Computed values

tetragonal PdNi2Ga (P4/mmm, #123), -1.6% biaxial strain in the (110) plane by MS-PBEl => electronic density of states near the Fermi level (within about 0.2 eV) 0.514 states/eV per atom, mean Fermi velocity ⟨v_F⟩ 3.355 10⁵ m/s, spin polarization near E_F -58.42 %, maximum local spin moment 0.484 Bohr magnetons, strain energy E_s 7.121 meV/atom, average in-plane normal stress (+ tensile, − compressive) -5.571 GPa
trigonal Li3AgAu2At6 (P31m, #157) by DFT (LDA) (remark: doubtful: it includes the strain energy of another functional's geometry) => alloy formation enthalpy from the P3m1 parent compounds LiAgAt2 and LiAuAt2 2.504 meV/atom